{"compound": "hydroxylated m-HfO2(-111) with terminal and bridging OH coverages of 2.3 and 2.3 nm⁻²", "system": "surface Hf atom (bonded to 6 O, and to O and C of the adsorbate; 1.6 Å below the adsorbate-free surface's top heavy atom) beside intact adsorbed CO2, surface coverage 0.76 nm⁻²", "method": "r²SCAN on r²SCAN+rVV10 geometries", "remark": "at best metastable, as a reacted form is lower", "ground-state QTAIM charge of Hf [e]": 2.66, "QTAIM charge of Hf in the presence of the core hole, including the hole's charge [e]": 2.80}
{"compound": "cubic RuAl (ruthenium aluminide)", "space_group": "Pm-3m", "system": "ruthenium self-interstitial", "method": "DFT-PBEsol", "remark": "not checked against measurements; uses lower magnetic states in which it wasn't relaxed", "defect formation energy (effective), E_f^eff, for the on-stoichiometry crystal at 300 °C [eV]": 5.49}
{"compound": "two-atom system of uncharged Sc and W in free space", "system": "lowest-energy state found, zero impact parameter, as a function of c.m. collision energy", "method": "scalar-relativistic MP2", "remark": "not checked against measurements; lacks spin-orbit coupling, which matters here", "minimum interatomic separation R_min in a collision at 30 eV [Å]": 1.287, "minimum interatomic separation R_min in a collision at 100 eV [Å]": 1.053}
{"compound": "a free-standing (100) film of 5 cation layers cut from body-centred tetragonal (P42/mnm) GaN", "system": "indexed on a 5.5 × 5.5 × 3.2 Å cell, bare", "method": "r²SCAN+rVV10", "remark": "the same calculation in HSE06 missed its lab check; the k-mesh can miss a band edge", "IE from the bulk valence band edge (two-face mean) [eV]": 5.93}